Crystal, Case, Functional, Si(central)–Ge(leaving) bond length [angstrom], Imaginary-mode frequency ν_i (magnitude) [cm⁻¹]
the third transition state in the aqueous oxidation of the Si-Ge bond of SiF3-Ge(SiH3)3 (a cluster model of SiGe) by peracetic acid, "3 further explicit waters, etchant at 1 mol/L, multistep oxidation; at this point: Ge-O forms, Si-Ge breaks and O-O breaks", B3LYP-D4/C-PCM, 2.476, 447
the second transition state in the aqueous cleavage of the Si-Ge bond of SiH2(OH)-GeH3 (a cluster model of SiGe) by acid hydrolysis with H3O⁺, "3 further explicit waters, etchant at 1 mol/L, direct path with no adduct; at this point: 2 H transfers", B3LYP-D4/C-PCM, 4.085, 944